Calculated properties

Task: estimate the SOGGA result for trigonal Co2Ni3Cu (space group P-3m1, No. 164).
Answer: total magnetic moment per atom 0.82 Bohr magnetons per atom

Q: What does HSE give for orthorhombic SrNiF4(010) (space group Cmc21, No. 36) (slab thickness = 7.2 Å) (remark: not the ground state)?
A: The total magnetic moment per atom is 0.33 Bohr magnetons per atom.

Task: estimate the r²SCAN result for orthorhombic TiCo2Al(100) (space group Imm2, No. 44) (slab thickness = 6.2 Å).
Answer: total magnetic moment per atom 0.39 Bohr magnetons per atom

Q: What does HSEsol give for the (010) surface of Mn2ZrWO8 (space group Cmmm) (3.5 Å film) (remark: not the ground state)?
A: The total magnetic moment per atom is 0.67 Bohr magnetons per atom.

Q: What does r²SCAN give for tetragonal MnFeSn4(100) (space group I422, No. 97) (slab thickness = 6.5 Å)?
A: The total magnetic moment per atom is 0.76 Bohr magnetons per atom.

Task: estimate the optB88-vdW result for Ca2RuCuO6 (space group R3).
Answer: total magnetic moment per atom 0.10 Bohr magnetons per atom

Q: What does r²SCAN give for a (11-20) film of RhCo3Pt (about 8 Å thick)?
A: The total magnetic moment per atom is 1.45 Bohr magnetons per atom.

Q: What does GGA-PBEsol give for monoclinic Sc2Cr2CSi2(100) (space group C2/m, No. 12) (slab thickness = 4.2 Å)?
A: The total magnetic moment per atom is 0.81 Bohr magnetons per atom.

Q: What does r²SCAN give for rhombohedral Pd3Ni4 (space group R3m, No. 160)?
A: The total magnetic moment per atom is 0.61 Bohr magnetons per atom.

Q: What does GGA-PBEsol give for the (11-20) surface of TiBiSe2 (space group P-6m2) (5.2 Å film)?
A: The total magnetic moment per atom is 0.00 Bohr magnetons per atom.

Task: estimate the BEEF-vdW result for orthorhombic Co3Al2B2(100) (space group Cmmm, No. 65) (slab thickness = 7.3 Å).
Answer: total magnetic moment per atom 0.11 Bohr magnetons per atom

Task: estimate the GGA-PBEsol result for orthorhombic GdYC4 (space group Cmmm, No. 65).
Answer: total magnetic moment per atom 1.15 Bohr magnetons per atom

Task: estimate the PBEsol+SOC result for tetragonal FePd2Ni5(100) (space group I4/mmm, No. 139) (slab thickness = 3.6 Å).
Answer: total magnetic moment per atom 0.89 Bohr magnetons per atom

Task: estimate the r²SCAN result for orthorhombic Ti6CrMn5 (space group Cmmm, No. 65) (remark: doubtful).
Answer: total magnetic moment per atom 0.57 Bohr magnetons per atom

Q: What does GGA-PBEsol give for monoclinic Co8Pt3(100) (space group C2/m, No. 12) (slab thickness = 7.8 Å)?
A: The total magnetic moment per atom is 1.43 Bohr magnetons per atom.

Task: estimate the LDA result for orthorhombic ScFeCo2Sb2 (space group Pmn21, No. 31).
Answer: total magnetic moment per atom 0.50 Bohr magnetons per atom